Simulation summary

PBEsol run on FeSiZr [P4/nmm], on the lattice of LuFeSi finished: average DOS within approximately ±0.2 eV of the Fermi level = 0.488 states/eV per atom, G_Hill = 74.07 GPa, aggregate Young's modulus Y (VRH) = 180.3 GPa, second-order elastic constant C11 = 210.8 GPa, second-order elastic constant C12 = 61.62 GPa, second-order elastic constant C13 = 56.86 GPa
SCAN run on AlHf2Si2 [Immm] finished: average DOS within approximately ±0.2 eV of the Fermi level = 0.386 states/eV per atom
rVV10 run on Cu2Te [Cmcm] finished: average DOS within approximately ±0.2 eV of the Fermi level = 0.460 states/eV per atom, G_Hill = 10.20 GPa, aggregate Young's modulus Y (VRH) = 27.37 GPa, energy per atom referenced to the C2/m structure = 52.30 meV atom⁻¹, Hill-averaged Poisson ratio = 0.342
PBEsol run on CoAgAl2 [Fm-3m], at 5 GPa finished: average DOS within approximately ±0.2 eV of the Fermi level = 0.548 states/eV per atom, average electron speed at the Fermi level = 5.438 10⁵ m/s
WC run on Ag2Ca3Ir2N2Sr [Fmmm] finished: average DOS within approximately ±0.2 eV of the Fermi level = 0.422 states/eV per atom
HSE06 run on Al6MoNb [P4/mmm], -3% uniaxial strain along [001] finished: average DOS within approximately ±0.2 eV of the Fermi level = 0.312 states/eV per atom, elastic strain energy = 12.54 meV atom⁻¹, uniaxial normal stress (compression negative) = -8.462 GPa
r2SCAN run on NbPt6Sn [P4/mmm] finished: average DOS within approximately ±0.2 eV of the Fermi level = 0.597 states/eV per atom
rev-vdW-DF2 run on delafossite CoO2Pd [R-3m] finished: average DOS within approximately ±0.2 eV of the Fermi level = 0.180 states/eV per atom, average electron speed at the Fermi level = 4.844 10⁵ m/s